First-principles data

Zr substituting for Cu at the Σ5 (310)[001] symmetric tilt grain boundary in θ-CuAl2 (solute coverage of one atom per 0.91 nm²) was studied in r2SCAN (remark: not checked against measurements; a lower, rearranged form isn't counted; may depend strongly on the coverage), where its impurity segregation energy at the most favourable site with respect to a substitutional lattice site in bulk CuAl2 (negative = exothermic) equals -1.41 eV.